DFT results

According to optB86b-vdW, BrTe in C2/m has an interchain binding energy of 294 meV/Å and an E_chain − E_bulk per unit length (free chain vs. most stable solid) of 308 meV/Å.
At the r2SCAN+U level, O7Ti4 in P1 shows a maximum local magnetic moment of 0.62 μ_B, a net magnetization of 0.00 T and a ferromagnetic stabilization energy relative to the lowest competing magnetic order of -2 meV per magnetic atom.